DFT results

Formula; Space group; Theory; Remark; Energy of mixing from YVO4 and YTaO4 in the I41/amd structure [meV/atom]
Y2TaVO8 (yttrium tantalum vanadium oxide); I-4m2; vdW-DF-C09; doubtful: it includes the strain energy of another functional's geometry; 1.824